Q: What does rev-vdW-DF2 give for HCHO on CO-precovered Rh(111) (9.9 CO/nm²) (slab cell with a surface area of 1.01 nm²)?
A: The minimum adsorbate–surface O–Rh distance is 2.12 angstrom, the C–H bond length in the adsorbate is 1.10 angstrom and the C–O bond length in the adsorbate is 1.23 angstrom.